Simulation summary

RbPaVO5 [C2/c]
functional: HSE
size of the largest magnetic moment inside any vanadium atomic sphere: 0.72 μB

BaMnFeF7 [P2_1/c]
functional: HSE
size of the largest magnetic moment inside any manganese atomic sphere: 4.22 μB
size of the largest magnetic moment inside any iron atomic sphere: 4.08 μB
size of the largest magnetic moment inside any fluorine atomic sphere: 0.10 μB

Ba4Os6O18Cl [I23]
functional: HSE
size of the largest magnetic moment inside any osmium atomic sphere: 0.81 μB

Cu6MgOF11 [P1]
functional: HSE
size of the largest magnetic moment inside any copper atomic sphere: 0.77 μB

RbWBr6 [C2/c]
functional: HSE
size of the largest magnetic moment inside any tungsten atomic sphere: 0.68 μB

CoTa2O6 [P321]
functional: HSE
size of the largest magnetic moment inside any cobalt atomic sphere: 2.62 μB

La3Ce2UN6 [C2/m]
functional: HSE
size of the largest magnetic moment inside any uranium atomic sphere: 0.90 μB
size of the largest magnetic moment inside any cerium atomic sphere: 0.87 μB

MgV2(PO4)2(OH)2 [P-1]
functional: HSE
size of the largest magnetic moment inside any vanadium atomic sphere: 1.56 μB

CaIrVO6 [C2/c]
functional: HSE
size of the largest magnetic moment inside any iridium atomic sphere: 0.78 μB
size of the largest magnetic moment inside any oxygen atomic sphere: 0.31 μB

Sr3Mn2MoO9 [P-3m1]
functional: HSE
size of the largest magnetic moment inside any manganese atomic sphere: 3.47 μB

K3Na3MnBr8 [R-3m]
functional: HSE
size of the largest magnetic moment inside any manganese atomic sphere: 4.60 μB

V2MoF8 [C2/m]
functional: HSE
size of the largest magnetic moment inside any vanadium atomic sphere: 1.85 μB
size of the largest magnetic moment inside any molybdenum atomic sphere: 1.73 μB

Fe(SeO4)Cl [P4/nmm]
functional: HSE
size of the largest magnetic moment inside any iron atomic sphere: 4.01 μB

BiMnRhO6 [P4_2nm]
functional: HSE
size of the largest magnetic moment inside any manganese atomic sphere: 2.73 μB

TlAg2F6 [P2_1/c]
functional: HSE
size of the largest magnetic moment inside any silver atomic sphere: 0.34 μB

NaPtTeO6 [P-31c]
functional: HSE
size of the largest magnetic moment inside any platinum atomic sphere: 0.33 μB
size of the largest magnetic moment inside any oxygen atomic sphere: 0.20 μB